DFT results

According to r2SCAN, a (001) slab of tetragonal PtCuBe2 (#123) has a work function φ of 4.28 eV.

At the r2SCAN level, tetragonal BaY2Sc29S32 (#123) shows a bulk modulus B of 101 GPa.

According to r2SCAN, orthorhombic lithium indate (LiInO2) (#62) has an ε∞ (r2SCAN) of 3.83.

At the r²SCAN+rVV10 level, a (210) slab of tetragonal Be2GeTe4 (#112) shows a surface energy γ of 0.57 J/m².